Computed values

With DFT-r2SCAN, we obtain for a Ga atom (bonded to 4 O; 3.78 Å from the defect) at interstitial H (charge +1; as a hydroxyl; nearest metals In at 2.5 Å, In at 2.6 Å, In at 2.7 Å, Zn at 2.9 Å and Ga at 3.2 Å) in low-density non-crystalline InGaZnO4 (mass density 4.75 g/cm³) (remark: not checked against measurements; a learned potential made the glass; without the cell's charged background, about 0.2 eV higher per unit of positive charge; with the core hole its sign may differ) a Ga 1s BE shift (initial state only) vs. mean Ga BE of the defect-free film of -0.17 eV and a Ga 1s binding energy shift in the initial-state approximation, relative to the same atom without the defect of 0.05 eV.